Computed values

Compound, Symmetry, Method, ΔEf [eV per atom]
Ba2Cu2Zn15, R-3m, r²SCAN, -0.13
CeMn4Al8, I4/mmm, r²SCAN, -0.35
CsRbTeF6, P3, r²SCAN, -2.65
ScMgPtGa, F-43m, r²SCAN, -0.82
GaSI, Pca2_1, r2SCAN+rVV10, -0.71
MnCoNiIn, F-43m, r²SCAN, -0.16
Ag2TcBr6, R-3, r2SCAN+rVV10, -0.52
Cs3Ag2PbBr9, P-3m1, r2SCAN+rVV10, -1.21
LaHfP2, R-3m, r²SCAN, -1.60
Hf4BiAsP2, P-6m2, r²SCAN, -1.13
Ag2HgSnF8, P2/m, r²SCAN, -1.93
AgIn2, I4_1/amd, r²SCAN, -0.02
Ni4Pt4Ga, I4/mmm, r²SCAN, -0.26
NdH2I, R-3m, r2SCAN+rVV10, -1.07
NiCu2, P-3m1, r²SCAN, 0.02
Tb6NiBr10, P-1, r2SCAN+rVV10, -1.81